Calculated properties

With MACE-MPA-0 (machine-learned potential), we obtain for the (11-20) surface of MnCu3Al6 (P3m1) (6.1 Å film) a surface energy γ of 1.18 J m-2. Calculations on Pb_{Sn} in SnSbAs2 (R3m, no. 160) (1 in 7) with r2SCAN+rVV10 yield a lattice parameter along the a axis of 3.961 Å, a lattice parameter c of 22.66 Å, an average nearest-neighbor distance at the 3-coordinate dopant site of 2.836 Å and a volumetric strain based on volume per atom of -0.161 %. Calculations on a (11-20) slab of BaMg2Au (R3m, no. 160) (7.2 Å film) with HISS yield a N(E) within ~0.2 eV of EF of 0.508 states/eV per atom. With MACE-MPA-0 (machine-learned potential), we obtain for a (010) slab of MgZr3Pt2PdAl2 (Amm2, no. 38) (18.6 Å film) a surface energy γ of 1.83 J m-2. With SOGGA, we obtain for a (110) slab of Ca8RhAg2 (C2/m, no. 12) (10.0 Å film) (remark: doubtful: it includes the strain energy of another functional's geometry) a surface energy γ of 0.56 J m-2. Calculations on Al substituting for In in InGeTe (R-3m) (1 in 8) with r2SCAN+D3(BJ) yield a substitutional energy of -0.19 eV. With r2SCAN+D3(BJ)-ATM, we obtain for InGa2Al2P5 (I-4m2, no. 119) a formation enthalpy of -0.56 eV per atom. Calculations on Se_{Mo} (q = 0) (site 2 of 3) in TaMo3S3Se5 (P3m1, no. 156) (36-atom cell) with rev-vdW-DF2 yield a mean radial displacement of the defect's first coordination shell (positive outward) of 0.158 Å and a greatest distance moved by any host atom of 0.207 Å. With r2SCAN, we obtain for a (10-10) surface slab of Sc2Co3Al (about 9 Å thick (on the ordered crystal's own axes)) a total magnetic moment per atom of 0.55 Bohr magnetons per atom. With r2SCAN+D3(BJ), we obtain for a 2D slab of SbVS4 (C2/m, no. 12) (1 layer) an average nearest-neighbor distance of 2.451 Å, a z_max − z_min of the atomic positions of 2.890 Å, a lattice parameter along the a axis of 3.497 Å and a lattice parameter b of 6.231 Å. Calculations on a (10-10) slab of Mg3IrCu2 (P-3m1, no. 164) (3.8 Å film) with HSE06 (remark: doubtful: it includes the strain energy of another functional's geometry) yield a surface energy γ of 1.15 J m-2. With PET-OMat-S+D3(BJ) (machine-learned potential), we obtain for HgZn4SeS3Te (Pm) a Γ-point frequency of the computational cell's topmost phonon branch of 321.4 1/cm and a ΔH_mix relative to HgZn4Se4Te (R3m) and HgZn4S4Te (R3m) of 7.852 meV/atom. Calculations on the (010) surface of K2CaSn2S4 (C2/m) (8.1 Å film) with PBEsol yield a surface energy γ of 0.41 J m-2. Calculations on a (10-10) surface slab of Ca3RhIn3Ge2 (about 13 Å thick (on the ordered crystal's own axes), with Sr for the outermost Ca) with optPBE-vdW yield a N(E) within ~0.2 eV of EF of 0.649 states/eV per atom. Calculations on a sheet of AgSb2Te4 (R-3m) (1 layer) with TM yield a workfunction of 4.78 eV. With HSE06, we obtain for a (10-10) slab of KFeMo2O8 (P-3m1, no. 164) (14.8 Å film) (remark: doubtful: two programs disagree under PBEsol) a theoretical energy band gap of 2.33 eV. With revTPSS, we obtain for K2AgAuZrTe4 (C222) a ΔH_mix relative to K2Ag2ZrTe4 (C222) and K2Au2ZrTe4 (C222) of 0.647 meV/atom. With r2SCAN, we obtain for O_{N} (site 1 of 2) in Ti4InN3 (P63/mmc, no. 194) (4.17% O) a lattice parameter along the a axis of 3.028 Å, a lattice parameter c of 23.84 Å, an average nearest-neighbor distance at the 6-coordinate dopant site of 2.201 Å and a volumetric strain based on volume per atom of 0.158 %. Calculations on Cr_{Al} (q = 0) in WCrFeAl (F-43m, no. 216) (32-atom cell) with OFR2 (remark: doubtful) yield a N(E) within ~0.4 eV of EF of 0.726 states/eV per atom, a spin polarization ratio near the Fermi energy of -53.70 %, a net μ_spin per cell of 5.099 μB and a highest spin magnetic moment among all atomic sites of 0.799 μB. Calculations on the (010) surface of SiGe (Cm) (7.9 Å film, hydrogen-capped) with PBEsol yield a theoretical minimum direct band gap of 1.058 eV. Calculations on a (001) slab of Sr2Sn (Pnma, no. 62) (20.0 Å film) with HSE06 yield an EA of 2.21 eV. Calculations on V_{S} (q = 0) (site 4 of 5) in Zn6S5Se (Pm, no. 6) (24-atom cell, from the pure elements) with MACE-MPA-0 (machine-learned potential) yield a formation enthalpy of 3.84 eV. Calculations on V_{S} (q = 0) (site 4 of 4) in CaGe3S4 (Pm, no. 6) (32-atom cell) with HSE12s yield a theoretical largest eigenvalue gap in the neighborhood of the Fermi level of 0.823 eV and a theoretical electronic gap between occupied and empty levels of 0.823 eV. Calculations on Cu3Au2Sn (C2, no. 5) with HISS (remark: doubtful) yield a ΔH_mix relative to Au5Sn (R32) and Cu5Sn (R32) of -38.67 meV/atom. Calculations on a neutral Pd vacancy (site 5 of 7) in Pd14ZnAs (Amm2) (32-atom cell) with r2SCAN yield a N(E) within ~0.4 eV of EF of 1.023 states/eV per atom. Calculations on Ni2AuSn2 (P3m1) with HSE12+SOC yield a N(E) within ~0.2 eV of EF of 0.263 states/eV per atom. With N12, we obtain for a (110) slab of Sr3MgIn2 (P4/mmm, no. 123) (11.5 Å film) (remark: doubtful: it includes the strain energy of another functional's geometry) a surface energy γ of 0.58 J m-2. Calculations on Sr4Mg4GaSn3 (Pm) with PET-OMat-S (machine-learned potential) yield a vt (polycrystal) of 2.328 km/s and a θD from the mean sound velocity of 248.5 K. Calculations on Ti2CuAl3 (R-3m) with HISS yield a N(E) within ~0.4 eV of EF of 0.557 states/eV per atom. Calculations on V_{Cd} (q = 0) (site 4 of 4) in MgCd4Hg3S8 (P3m1, no. 156) (48-atom cell) with r2SCAN yield a mean radial displacement of the defect's first coordination shell (positive outward) of -0.067 Å and a greatest distance moved by any host atom of 0.169 Å. Calculations on Hg substituting for Zn in MgCdZn2O4 (Pmm2) (1 in 8) with HSE06 yield a theoretical largest eigenvalue gap in the neighborhood of the Fermi level of 2.007 eV and a theoretical electronic gap between occupied and empty levels of 2.007 eV. Calculations on Ac4Cu4O4Se3S (I4mm, no. 107) with MACE-MPA-0 (machine-learned potential) yield a formation enthalpy of -2.08 eV per atom.